{"formula": "Pt₃AgZn₆", "sg": "P2₁/m, no. 11", "xc": "r2SCAN", "density of states at the Fermi level [per eV per atom]": 0.29}
{"formula": "La₂RhPd", "sg": "C2/m, no. 12", "xc": "r2SCAN", "density of states at the Fermi level [per eV per atom]": 0.61}
{"formula": "ZrPdZn₂", "sg": "Cmcm, no. 63", "xc": "r2SCAN", "density of states at the Fermi level [per eV per atom]": 0.73}
{"formula": "Y₂RuAg", "sg": "Fm3̄m, no. 225", "xc": "r2SCAN", "density of states at the Fermi level [per eV per atom]": 0.54}
{"formula": "Ti₂Ta₅", "sg": "I4/mmm, no. 139", "xc": "r2SCAN", "density of states at the Fermi level [per eV per atom]": 1.30}
{"formula": "Zr2TaIn", "sg": "P4/mmm", "xc": "r2SCAN", "density of states at the Fermi level [per eV per atom]": 0.89}
{"formula": "Mg₃Rh₃Si₈", "sg": "F4̄3m, no. 216", "xc": "r2SCAN", "density of states at the Fermi level [per eV per atom]": 0.39}
{"formula": "Zr₂W₄Zn₃C₃", "sg": "C2/c, no. 15", "xc": "r2SCAN", "density of states at the Fermi level [per eV per atom]": 0.38}